Relaxed structures from a DFT study of interstitial Si near the interface of HfO2/SiO2 on Si(001)

They can include metastable forms and reference structures, such as a clean host or a free molecule. Learned potentials proposed many of the starting structures, and made any amorphous part.

A periodic cell (H4Hf33O130Si123, charge +1, net moment 1 μB), relaxed in r2SCAN:
290
Lattice="10.8885 0 0 0 10.8885 0 1.0762 -0.3654 37.9438" pbc="T T T"
O 2.874 2.763 0.106
O 8.344 8.141 0.157
Si 9.477 9.308 0.24
Si 4.051 3.89 0.271
Si 1.614 1.766 0.403
Si 2.028 7.095 0.377
Si 4.133 9.424 0.394
Si 7.221 7.008 0.478
Si 7.533 1.834 0.565
Si 9.207 3.613 0.584
Si 0.266 8.197 1.524
Si 2.858 0.089 1.591
Si 5.698 2.824 1.637
Si 8.512 0.057 1.701
Si 3.058 5.502 1.706
Si 5.663 8.238 1.725
Si 0.13 2.807 1.834
Si 8.339 5.424 1.771
Si 4.301 1.415 2.957
Si 9.815 6.834 2.975
Si 1.563 9.573 2.979
Si 7.065 9.61 3.032
Si 6.96 4.144 3.137
Si 1.592 4.196 3.054
Si 4.378 6.841 3.11
Si 9.819 1.333 3.174
Si 5.663 0.068 4.365
Si 8.384 2.746 4.417
Si 2.963 2.777 4.358
Si 0.249 5.532 4.42
Si 2.948 8.229 4.363
Si 8.439 8.205 4.351
Si 0.296 -0.009 4.473
Si 5.685 5.507 4.515
Si 4.321 9.58 5.743
Si 1.645 1.411 5.771
Si 7.02 1.403 5.761
Si 4.291 4.12 5.78
Si 9.77 4.131 5.753
Si 1.607 6.886 5.761
Si 7.097 6.875 5.787
Si 9.776 9.539 5.773
Si 8.405 0.04 7.09
Si 2.991 0.056 7.141
Si 0.254 2.77 7.111
Si 5.678 2.77 7.118
Si 2.955 5.515 7.11
Si 8.434 5.489 7.144
Si 0.248 8.202 7.142
Si 5.702 8.23 7.117
Si 4.359 1.414 8.502
Si 9.759 1.403 8.457
Si 7.04 4.122 8.479
Si 1.609 4.157 8.463
Si 4.339 6.848 8.476
Si 9.789 6.85 8.514
Si 1.614 9.566 8.485
Si 7.075 9.585 8.476
Si 11.1 0.02 9.811
Si 5.744 0.059 9.843
Si 8.39 2.749 9.835
Si 3.003 2.828 9.807
Si 5.696 5.487 9.848
Si 2.998 8.218 9.845
Si 11.152 5.488 9.854
Si 8.413 8.22 9.854
Si 1.613 1.425 11.044
Si 9.738 4.137 11.161
Si 1.633 6.854 11.205
Si 7.042 6.86 11.208
Si 4.416 9.568 11.182
Si 9.749 9.577 11.248
Si 7.069 1.392 11.266
Si 4.363 4.14 11.253
Si 3.036 0.14 12.362
Si 11.109 2.707 12.395
Si 5.723 2.762 12.637
Si 3.013 5.542 12.594
Si 8.414 5.518 12.552
Si 5.737 8.212 12.634
Si 11.156 8.215 12.557
Si 8.37 -0.002 12.681
Si 1.57 4.071 13.699
Si 1.737 9.654 13.683
Si 4.324 1.352 13.926
Si 9.83 1.383 13.882
Si 9.793 6.87 13.943
Si 7.092 4.154 13.973
Si 4.312 6.926 14.047
Si 7.056 9.522 14.164
Si 0.599 0.227 15.075
Si 2.652 2.541 15.058
Si 10.994 5.224 15.068
Si 8.789 3.02 15.168
Si 3.325 8.796 15.169
Si 5.132 10.431 15.232
Si 5.944 5.764 15.277
Si 8.293 7.888 15.487
O 1.607 1.403 15.634
O 9.896 4.133 15.685
O 7.108 6.803 15.758
H 0.892 5.839 16.163
O 3.09 3.4 16.377
O 11.142 10.205 16.412
O 8.224 2.251 16.5
H 5.382 -0.034 16.642
O 2.488 8.655 16.618
O 5.31 5.278 16.698
O 8.915 8.098 17.018
Si 1.253 9.377 17.391
Si 2.674 3.484 17.929
Si 7.982 2.678 18.034
O 6.525 3.396 18.094
O 1.151 4.045 18.109
Si 5.44 4.596 18.134
O 10.103 5.948 18.058
Si 9.836 7.533 18.233
O 11.258 8.305 18.212
O 2.794 1.992 18.541
O 9.314 3.499 18.509
O 1.898 10.407 18.467
O 3.913 4.285 18.624
Si 10.577 4.524 18.681
O 7.79 1.381 18.953
Si 2.053 0.849 19.336
O 6.092 5.556 19.28
O 9.146 7.763 19.721
O 0.638 1.423 19.874
O 6.972 9.963 19.932
Si 7.751 0.461 20.262
O 10.8 4.725 20.27
O 9.332 0.213 20.648
O 2.92 0.356 20.668
Si 6.496 5.112 20.791
Si 3.313 9.532 20.844
Si 10.594 1.068 21.129
O 7.942 4.483 21.125
Hf 6.027 8.664 21.061
Si 9.229 7.968 21.326
O 5.379 4.121 21.417
O 6.471 6.578 21.503
O 7.134 1.147 21.589
O 3.158 2.767 21.604
O 3.135 5.469 21.68
O 10.36 8.961 21.818
Hf 9.82 4.468 21.89
O 10.16 2.398 22.006
Si 3.911 4.088 22.059
O 4.293 7.829 22.101
O 7.857 8.48 22.072
O 9.404 6.552 22.167
O 1.636 7.593 22.203
O 11.496 0.339 22.303
Si 3.014 6.87 22.452
O 5.692 9.963 22.521
Hf 2.961 1.123 22.741
O 2.919 9.852 22.705
Hf 0.832 9.203 23.123
O 11.325 4.885 23.293
Hf 7.562 6.54 23.327
Hf 6.62 0.719 23.442
O 4.874 1.685 23.453
O 1.584 2.212 23.618
O 3.793 4.173 23.758
O 6.454 4.879 23.813
Hf 10.511 1.604 24.039
O 8.471 1.902 24.025
O 8.851 4.832 23.99
Hf 4.599 8.961 23.999
O 3.282 6.805 24.108
O 5.884 7.43 24.184
Hf 1.814 4.019 24.52
O 11.501 7.828 24.646
O 10.769 10.617 24.697
Hf 10.327 6.102 24.784
O 8.66 7.444 24.799
O 3.261 0.433 24.883
O 6.016 10.126 24.913
Hf 7.488 3.509 25.026
Hf 5.012 5.707 25.022
O 6.536 1.606 25.433
O 10.98 3.046 25.395
Hf 4.457 2.092 25.54
O 1.184 5.519 25.747
O 3.589 8.792 25.8
O 5.516 3.867 25.913
O 2.697 2.984 26.061
Hf 2.147 7.3 26.071
O 6.628 6.174 26.353
O 8.503 9.778 26.446
O 3.705 5.919 26.526
O 9.631 5.98 26.637
Hf 6.703 -0.242 26.756
Hf 8.199 7.579 26.8
Hf 10.427 10.375 26.792
Hf 2.906 10.473 26.785
O 1.341 0.747 26.907
O 7.915 3.712 26.924
O 1.216 9.088 26.852
O 9.821 1.398 27.04
O 4.62 0.791 27.16
Hf 0.898 2.677 27.319
O 6.424 8.797 27.535
Hf 6.478 4.9 27.965
O 9.916 7.973 27.968
O 2.021 6.98 28.129
O 7.155 1.143 28.167
O 10.297 3.894 28.231
Hf 8.804 2.455 28.385
O 2.155 3.841 28.413
O 4.858 3.704 28.53
Hf 3.371 5.477 28.569
O 7.951 6.192 28.606
Hf 9.878 5.843 28.769
O 2.721 9.752 28.792
O 5.2 6.408 28.87
O 10.564 10.333 28.868
Hf 11.684 8.52 28.965
Hf 5.543 1.897 29.249
O 0.882 1.873 29.371
O 7.267 3.462 29.431
Hf 5.719 8.358 29.4
O 5.338 10.511 29.619
O 3.668 1.517 29.856
O 11.018 6.944 30.076
O 9.231 1.854 30.273
Hf 2.32 2.984 30.268
O 2.897 5.114 30.442
O 7.349 8.275 30.355
Hf 3.513 10.365 30.475
Hf 10.852 0.48 30.595
O 9.509 4.671 30.75
O 4.336 8.493 30.861
O 0.923 9.371 30.862
O 5.816 2.487 31.246
Hf 7.909 3.248 31.427
O 1.914 0.881 31.595
O 1.018 3.698 31.697
Si 7.683 8.419 31.932
Si 10.541 4.524 31.979
O 3.475 3.374 32.103
O 7.021 4.924 32.069
Hf 11.142 7.883 32.145
O 9.147 7.852 32.167
O 9.85 0.08 32.281
O 2.363 7.217 32.263
O 7.43 9.955 32.343
Si 4.807 2.59 32.537
Hf 2.494 5.195 32.512
O 7.785 1.704 32.636
O 11.201 5.84 32.626
O 6.464 7.59 32.719
O 3.151 9.842 32.672
Si 8.382 0.246 32.947
O 4.236 1.104 32.884
Si 2.716 0.482 32.989
O 4.686 5.955 32.958
Hf 4.02 7.973 32.961
O 9.708 3.613 33.068
Si 6.34 5.944 33.092
O 5.438 3.312 33.849
O 11.167 8.741 33.913
O 1.897 0.797 34.306
O 2.405 5.224 34.458
O 7.169 5.859 34.492
O 8.249 0.079 34.566
Si 9.953 3.457 34.739
O 3.383 7.648 34.807
O 11.483 2.899 35.049
O 9.234 7.495 35.215
O 8.754 2.532 35.257
O 3.469 2.56 35.305
O 9.617 4.939 35.272
Si 1.937 1.976 35.437
Si 5.098 2.809 35.386
Si 10.725 8.173 35.358
O 6.176 1.574 35.533
Si 8.464 6.088 35.467
Si 2.414 6.492 35.464
Si 7.791 1.256 35.579
O 11.794 7.018 35.727
O 5.438 3.838 36.6
O 10.791 9.271 36.578
O 1.86 1.293 36.901
O 2.856 5.934 36.918
O 7.851 6.032 36.965
O 8.154 0.802 37.071
H 5.856 9.624 37.123
H 10.762 3.663 37.193
O 4.128 7.92 37.859

A periodic cell (H4Hf33O130Si123, charge +1, net moment 1 μB), relaxed in r2SCAN:
290
Lattice="10.8885 0 0 0 10.8885 0 1.0762 -0.3654 37.9438" pbc="T T T"
O 2.872 2.74 0.097
O 8.342 8.117 0.159
Si 9.471 9.288 0.246
Si 4.045 3.872 0.265
Si 1.609 1.749 0.394
Si 2.02 7.07 0.365
Si 4.127 9.398 0.388
Si 7.217 6.986 0.479
Si 7.527 1.815 0.552
Si 9.203 3.592 0.578
Si 0.262 8.172 1.521
Si 2.851 0.065 1.581
Si 5.692 2.8 1.629
Si 8.501 0.036 1.696
Si 3.048 5.479 1.7
Si 5.656 8.214 1.723
Si 0.125 2.783 1.83
Si 8.333 5.399 1.769
Si 4.296 1.389 2.948
Si 9.812 6.807 2.972
Si 1.56 9.547 2.973
Si 7.06 9.585 3.029
Si 6.956 4.116 3.133
Si 1.587 4.17 3.051
Si 4.372 6.815 3.104
Si 9.813 1.307 3.168
Si 8.435 8.178 4.346
Si 5.657 0.041 4.361
Si 2.959 2.749 4.353
Si 8.38 2.718 4.413
Si 0.244 5.505 4.417
Si 2.943 8.202 4.359
Si 0.29 -0.037 4.466
Si 5.678 5.479 4.509
Si 9.767 4.101 5.75
Si 4.318 9.551 5.738
Si 1.641 1.38 5.765
Si 7.017 1.373 5.757
Si 4.289 4.089 5.776
Si 7.093 6.844 5.781
Si 1.605 6.857 5.757
Si 9.774 9.509 5.768
Si 2.987 0.024 7.136
Si 8.402 0.007 7.086
Si 0.251 2.737 7.106
Si 5.677 2.74 7.114
Si 2.952 5.483 7.106
Si 8.43 5.458 7.14
Si 0.245 8.171 7.138
Si 5.699 8.199 7.112
Si 4.357 1.383 8.494
Si 9.757 1.368 8.454
Si 1.606 4.123 8.459
Si 7.042 4.088 8.479
Si 4.338 6.813 8.471
Si 9.787 6.816 8.508
Si 1.613 9.531 8.482
Si 7.073 9.551 8.472
Si 5.742 0.028 9.834
Si 11.099 -0.014 9.807
Si 8.392 2.713 9.836
Si 3.003 2.794 9.802
Si 5.696 5.452 9.845
Si 11.146 5.451 9.849
Si 2.997 8.18 9.841
Si 8.411 8.182 9.85
Si 1.614 1.391 11.038
Si 9.74 4.099 11.167
Si 1.631 6.811 11.199
Si 7.045 6.819 11.207
Si 4.418 9.534 11.17
Si 9.748 9.538 11.242
Si 7.066 1.356 11.263
Si 4.365 4.103 11.251
Si 3.035 0.1 12.351
Si 11.123 2.674 12.398
Si 11.154 8.171 12.548
Si 5.722 2.725 12.641
Si 3.011 5.5 12.591
Si 8.406 5.47 12.562
Si 5.741 8.182 12.62
Si 8.367 -0.041 12.672
Si 1.59 4.022 13.72
Si 1.734 9.614 13.668
Si 4.325 1.303 13.918
Si 9.829 1.347 13.866
Si 9.799 6.822 13.937
Si 7.081 4.111 13.999
Si 4.309 6.901 14.022
Si 7.063 9.48 14.16
Si 0.586 0.178 15.057
Si 2.661 2.472 15.08
Si 11.004 5.179 15.069
Si 8.798 2.971 15.171
Si 3.325 8.765 15.155
Si 5.138 10.389 15.224
Si 5.92 5.747 15.273
Si 8.301 7.836 15.478
O 1.599 1.34 15.633
O 9.904 4.088 15.685
O 7.109 6.759 15.749
H 0.906 5.79 16.163
O 3.121 3.264 16.433
O 11.116 10.147 16.385
O 8.277 2.184 16.512
H 5.38 -0.073 16.634
O 2.487 8.633 16.605
O 5.224 5.336 16.692
O 8.932 8.026 17.006
Si 1.24 9.341 17.367
Si 7.98 2.685 18.014
Si 2.72 3.371 17.987
O 6.571 3.485 17.955
O 10.158 5.883 18.032
Si 5.435 4.622 18.107
O 1.184 3.922 18.154
Si 9.859 7.465 18.216
O 11.268 8.26 18.201
O 1.866 10.398 18.434
O 9.332 3.451 18.534
O 3.938 4.238 18.638
O 2.919 1.903 18.66
Si 10.612 4.464 18.683
O 7.642 1.454 18.98
O 6.085 5.565 19.265
Si 2.138 0.746 19.413
O 9.163 7.683 19.701
O 0.783 1.421 19.968
O 7.04 9.987 19.973
Si 3.484 9.2 20.214
Si 7.764 0.516 20.27
O 10.805 4.716 20.268
O 9.37 0.342 20.521
O 2.973 0.016 20.69
Si 6.416 5.184 20.803
Si 10.62 1.114 21.133
Hf 6.07 8.747 21.13
O 7.89 4.654 21.211
Si 9.289 7.983 21.288
O 5.33 4.139 21.397
O 6.29 6.653 21.506
O 7.185 1.143 21.64
O 3.164 5.571 21.638
O 3.122 2.755 21.668
O 3.99 8.162 21.724
O 10.344 9.072 21.703
Hf 9.815 4.503 21.888
O 10.166 2.444 22.004
Si 3.854 4.128 22.039
O 7.888 8.448 22.042
O 9.478 6.603 22.193
O 1.481 7.61 22.157
O 11.426 0.37 22.348
Si 2.92 7.006 22.333
O 5.517 10.082 22.5
Hf 3.008 1.03 22.815
Hf 0.74 9.233 23.166
O 2.675 9.855 23.213
O 11.328 4.86 23.269
Hf 7.567 6.573 23.265
Hf 6.592 0.767 23.483
O 4.873 1.773 23.501
O 1.646 2.114 23.712
O 3.749 4.304 23.732
O 6.445 4.938 23.781
Hf 10.498 1.615 24.027
O 8.454 1.939 24.028
O 8.848 4.849 23.966
O 3.335 7.04 23.967
O 5.839 7.523 24.017
Hf 4.485 9.075 24.061
Hf 1.811 3.997 24.505
O 11.46 7.851 24.684
O 10.688 10.637 24.715
Hf 10.33 6.112 24.76
O 8.634 7.451 24.768
Hf 5.003 5.81 24.939
O 6.056 10.146 24.902
O 3.436 0.461 25.004
Hf 7.485 3.561 24.996
O 10.971 3.064 25.383
O 6.542 1.646 25.472
Hf 4.482 2.157 25.633
O 1.219 5.549 25.682
O 5.533 3.962 25.88
O 3.652 8.803 25.928
O 2.7 3.027 26.078
Hf 2.136 7.349 26.065
O 6.602 6.26 26.296
O 3.695 5.97 26.455
O 8.518 9.793 26.452
O 9.65 6.01 26.611
Hf 6.731 -0.223 26.76
Hf 8.2 7.604 26.774
Hf 10.438 10.405 26.802
O 1.363 0.768 26.886
O 7.923 3.754 26.893
O 1.235 9.128 26.866
Hf 2.939 10.5 26.862
O 9.838 1.427 27.065
O 4.653 0.861 27.261
Hf 0.884 2.692 27.312
O 6.439 8.827 27.542
Hf 6.454 4.928 27.883
O 9.921 7.986 27.969
O 1.998 6.988 28.106
O 7.183 1.152 28.175
O 10.295 3.929 28.221
Hf 8.797 2.498 28.384
O 2.136 3.861 28.406
O 4.847 3.706 28.451
Hf 3.356 5.487 28.525
O 7.934 6.216 28.545
Hf 9.864 5.873 28.756
O 5.183 6.42 28.823
O 2.714 9.77 28.842
O 10.562 10.349 28.873
Hf 11.674 8.536 28.979
Hf 5.539 1.914 29.211
O 0.881 1.886 29.359
O 7.24 3.493 29.401
Hf 5.718 8.355 29.392
O 5.357 10.516 29.632
O 3.671 1.534 29.861
O 11.011 6.952 30.075
O 9.228 1.895 30.265
Hf 2.318 2.999 30.253
O 2.929 5.129 30.412
O 7.337 8.239 30.361
Hf 3.552 10.387 30.503
Hf 10.847 0.499 30.597
O 9.482 4.702 30.737
O 4.349 8.498 30.867
O 11.763 9.383 30.877
O 5.794 2.526 31.225
Hf 7.88 3.271 31.405
O 1.899 0.892 31.593
O 1.003 3.732 31.655
Si 7.665 8.427 31.935
Si 10.521 4.543 31.96
O 3.448 3.385 32.102
O 7.014 4.949 32.067
O 9.129 7.867 32.183
Hf 11.121 7.896 32.154
O 9.828 0.109 32.272
O 2.352 7.235 32.251
O 7.411 9.973 32.308
Si 4.791 2.608 32.52
Hf 2.477 5.214 32.485
O 7.755 1.723 32.613
O 11.185 5.851 32.621
O 6.451 7.61 32.742
O 3.147 9.853 32.671
Si 8.354 0.265 32.924
O 4.226 1.113 32.853
Si 2.704 0.493 32.984
O 4.676 5.966 32.952
Hf 4.011 7.979 32.962
O 9.704 3.617 33.05
Si 6.328 5.958 33.096
O 5.421 3.319 33.839
O 11.156 8.749 33.923
O 1.89 0.799 34.303
O 2.394 5.228 34.432
O 8.22 0.085 34.541
O 7.154 5.861 34.496
Si 9.944 3.458 34.721
O 3.369 7.648 34.805
O 11.474 2.901 35.039
O 8.746 2.53 35.237
O 9.222 7.492 35.219
O 3.457 2.564 35.298
O 9.607 4.938 35.259
Si 1.926 1.98 35.432
Si 5.086 2.813 35.376
Si 10.715 8.168 35.363
O 6.164 1.58 35.522
Si 8.454 6.084 35.465
Si 2.402 6.484 35.453
Si 7.778 1.259 35.564
O 11.783 7.008 35.721
O 5.426 3.835 36.597
O 10.784 9.259 36.587
O 1.85 1.292 36.893
O 2.845 5.916 36.903
O 7.846 6.014 36.965
O 8.149 0.796 37.052
H 5.854 9.597 37.117
H 10.757 3.645 37.187
O 4.125 7.892 37.853

A periodic cell (H4Hf33O130Si123, charge +2), relaxed in r2SCAN:
290
Lattice="10.8885 0 0 0 10.8885 0 1.0762 -0.3654 37.9438" pbc="T T T"
O 2.849 2.754 0.085
O 8.316 8.129 0.149
Si 4.03 3.876 0.269
Si 9.456 9.288 0.261
Si 1.595 1.754 0.404
Si 2.002 7.071 0.382
Si 4.096 9.405 0.39
Si 7.202 6.991 0.484
Si 7.511 1.821 0.567
Si 9.18 3.601 0.582
Si 0.239 8.174 1.536
Si 2.829 0.074 1.591
Si 5.671 2.807 1.636
Si 8.483 0.043 1.707
Si 3.034 5.485 1.711
Si 5.631 8.222 1.718
Si 0.104 2.795 1.83
Si 8.314 5.41 1.779
Si 4.268 1.405 2.959
Si 9.782 6.822 2.987
Si 1.53 9.563 2.983
Si 7.028 9.599 3.031
Si 6.926 4.133 3.139
Si 1.559 4.186 3.057
Si 4.347 6.834 3.112
Si 9.787 1.327 3.176
Si 5.628 0.059 4.368
Si 8.35 2.739 4.421
Si 2.928 2.768 4.361
Si 0.216 5.522 4.428
Si 2.914 8.222 4.367
Si 8.402 8.198 4.355
Si 0.26 -0.017 4.476
Si 5.65 5.5 4.517
Si 4.282 9.577 5.748
Si 1.605 1.406 5.775
Si 6.98 1.399 5.764
Si 4.252 4.116 5.783
Si 9.731 4.126 5.76
Si 1.569 6.883 5.766
Si 7.057 6.87 5.792
Si 9.735 9.536 5.776
Si 8.364 0.038 7.095
Si 2.95 0.053 7.146
Si 0.213 2.766 7.116
Si 5.638 2.769 7.122
Si 2.914 5.512 7.115
Si 0.206 8.201 7.146
Si 5.661 8.228 7.121
Si 8.393 5.487 7.15
Si 4.312 1.42 8.506
Si 9.714 1.403 8.462
Si 6.997 4.124 8.487
Si 1.562 4.158 8.469
Si 4.293 6.849 8.479
Si 9.743 6.854 8.52
Si 1.568 9.568 8.49
Si 7.027 9.589 8.481
Si 11.055 0.025 9.818
Si 5.695 0.067 9.846
Si 2.954 2.832 9.817
Si 8.348 2.753 9.843
Si 2.951 8.218 9.849
Si 5.647 5.489 9.853
Si 11.103 5.491 9.86
Si 8.364 8.225 9.86
Si 1.56 1.434 11.057
Si 9.691 4.143 11.175
Si 1.584 6.856 11.211
Si 6.987 6.868 11.21
Si 4.36 9.579 11.18
Si 7.016 1.403 11.27
Si 4.311 4.149 11.262
Si 9.699 9.585 11.253
Si 2.979 0.143 12.37
Si 11.067 2.724 12.419
Si 5.67 2.773 12.646
Si 2.959 5.549 12.609
Si 8.351 5.523 12.556
Si 5.679 8.228 12.628
Si 11.105 8.219 12.558
Si 8.317 0.013 12.681
Si 1.531 4.078 13.742
Si 1.668 9.668 13.695
Si 4.271 1.358 13.928
Si 9.759 1.411 13.891
Si 9.736 6.874 13.935
Si 7.018 4.18 13.992
Si 4.245 6.961 14.047
Si 6.997 9.538 14.154
Si 0.521 0.249 15.072
Si 2.61 2.527 15.093
Si 10.931 5.237 15.078
Si 8.717 3.05 15.18
Si 3.26 8.83 15.186
Si 5.081 10.446 15.237
Si 5.869 5.811 15.282
Si 8.234 7.905 15.458
O 1.547 1.399 15.649
O 9.832 4.151 15.719
O 7.059 6.818 15.775
H 0.823 5.869 16.171
O 11.052 10.239 16.42
O 8.128 2.294 16.52
O 3.079 3.298 16.462
H 5.336 -0.019 16.648
O 5.187 5.391 16.713
O 2.429 8.721 16.656
O 8.873 8.139 16.988
Si 1.187 9.458 17.401
Si 7.867 2.756 18.032
Si 2.611 3.475 17.986
O 10.053 5.984 18.047
O 6.454 3.546 18.093
O 1.074 4.034 18.087
Si 5.33 4.709 18.143
Si 9.778 7.572 18.198
O 11.195 8.371 18.245
O 9.227 3.522 18.538
O 1.823 10.508 18.472
O 3.814 4.365 18.649
Si 10.508 4.542 18.643
O 2.745 2.068 18.774
O 7.562 1.475 18.968
O 5.949 5.667 19.321
Si 2.009 0.852 19.483
O 9.052 7.796 19.685
O 11.43 1.387 19.942
O 6.748 10.013 19.943
Si 7.581 0.514 20.233
O 10.752 4.765 20.233
Si 2.544 8.55 20.374
O 9.158 0.206 20.53
O 2.816 0.36 20.829
Si 6.409 5.196 20.799
Si 10.391 1.057 21.099
O 7.855 4.55 21.076
O 4.054 8.045 21.227
Si 9.24 7.975 21.276
Hf 6.083 8.767 21.252
O 5.331 4.125 21.421
O 7.031 1.121 21.625
O 3.202 5.591 21.628
O 6.372 6.646 21.578
O 1.788 7.785 21.726
O 10.461 8.85 21.732
Hf 9.737 4.464 21.815
O 10.02 2.414 21.976
O 2.917 2.99 22.08
O 9.328 6.556 22.119
O 7.896 8.571 22.08
Si 3.925 4.225 22.163
Si 3.143 7.041 22.264
O 11.066 0.281 22.36
O 5.337 10.093 22.548
Hf 3.126 0.965 22.739
O 11.331 4.8 23.141
O 2.63 9.835 23.247
Hf 0.674 9.32 23.279
Hf 7.594 6.604 23.377
Hf 6.591 0.776 23.518
O 4.881 1.827 23.557
O 1.621 1.763 23.745
O 3.846 4.517 23.811
O 6.488 4.957 23.808
O 3.443 7.221 23.84
Hf 10.429 1.532 24.003
O 8.399 1.889 24.009
O 8.876 4.816 23.977
O 5.887 7.583 24.087
Hf 1.852 3.787 24.199
Hf 4.482 9.208 24.287
O 11.565 7.743 24.549
Hf 10.428 5.98 24.742
O 10.672 10.545 24.741
O 8.777 7.427 24.803
O 6.249 10.111 24.891
Hf 7.498 3.548 25.021
Hf 5.068 5.842 24.992
O 3.715 0.224 25.079
O 11.009 3.045 25.258
O 6.568 1.624 25.523
O 1.398 5.427 25.468
Hf 4.534 2.126 25.717
O 2.725 2.961 25.905
O 5.575 3.946 25.905
Hf 2.135 7.237 26.101
O 3.681 8.681 26.077
O 6.724 6.208 26.298
O 3.749 5.99 26.476
O 8.606 9.752 26.515
O 9.851 5.991 26.627
Hf 8.313 7.558 26.809
Hf 6.83 10.626 26.795
O 1.457 0.727 26.851
O 8.003 3.719 26.895
O 1.255 9.066 26.874
Hf 10.507 10.39 26.864
O 9.92 1.427 27.013
Hf 2.994 10.416 26.971
Hf 0.954 2.677 27.209
O 4.691 0.843 27.341
O 6.501 8.786 27.546
Hf 6.541 4.884 27.916
O 9.959 7.943 28.044
O 1.95 6.856 28.096
O 7.275 1.114 28.195
O 10.399 3.887 28.194
O 2.263 3.75 28.323
Hf 8.894 2.467 28.406
O 4.921 3.658 28.452
Hf 3.419 5.413 28.527
O 8.036 6.16 28.535
Hf 9.968 5.818 28.792
O 5.248 6.363 28.823
O 2.749 9.696 28.902
O 10.612 10.318 28.892
Hf 11.71 8.481 29.026
Hf 5.603 1.863 29.23
O 0.92 1.84 29.323
O 7.323 3.458 29.398
Hf 5.774 8.307 29.404
O 5.425 10.471 29.645
O 3.729 1.487 29.873
O 11.084 6.896 30.115
Hf 2.346 2.939 30.227
O 9.291 1.864 30.28
O 2.917 5.076 30.378
O 7.389 8.178 30.368
Hf 3.634 10.351 30.55
Hf 10.9 0.469 30.633
O 9.547 4.662 30.715
O 4.408 8.457 30.875
O 11.76 9.339 30.906
O 5.842 2.501 31.222
Hf 7.931 3.237 31.43
O 1.939 0.848 31.589
O 1.041 3.667 31.648
Si 7.711 8.372 31.948
Si 10.569 4.492 31.956
O 3.49 3.351 32.069
O 7.055 4.917 32.058
O 9.17 7.799 32.192
Hf 11.161 7.847 32.199
O 9.869 0.092 32.293
O 2.396 7.189 32.253
O 7.469 9.922 32.304
Si 4.827 2.577 32.514
Hf 2.518 5.165 32.498
O 7.778 1.673 32.601
O 11.235 5.792 32.628
O 6.484 7.567 32.745
O 3.188 9.816 32.673
O 4.261 1.073 32.82
Si 8.387 0.225 32.94
O 4.708 5.921 32.941
Si 2.737 0.457 32.993
O 9.716 3.583 33.03
Hf 4.049 7.931 32.988
Si 6.362 5.914 33.099
O 5.44 3.292 33.832
O 11.175 8.735 33.938
O 1.913 0.766 34.3
O 2.427 5.198 34.434
O 7.175 5.819 34.497
O 8.228 0.054 34.55
Si 9.956 3.428 34.718
O 3.395 7.607 34.81
O 11.488 2.872 35.013
O 8.752 2.501 35.211
O 9.623 4.912 35.24
O 9.239 7.465 35.212
O 3.469 2.535 35.272
Si 1.938 1.955 35.431
Si 5.096 2.793 35.38
Si 10.726 8.148 35.38
O 6.171 1.557 35.511
Si 8.473 6.057 35.474
Si 2.417 6.451 35.468
Si 7.784 1.235 35.571
O 11.795 6.979 35.701
O 5.426 3.821 36.592
O 10.797 9.239 36.595
O 1.849 1.28 36.89
O 2.844 5.896 36.919
O 7.859 5.994 36.965
O 8.152 0.795 37.059
H 5.814 9.605 37.114
H 10.721 3.642 37.181
O 4.088 7.903 37.85
